At the HSE06 hybrid DFT level, In3GaAl4P6As2 (Cm) (remark: doubtful: it includes the strain energy of another functional's geometry) shows an energy of mixing from Ga2Al2P3As and In2Al2P3As in the Amm2 structure of 7.888 meV/atom.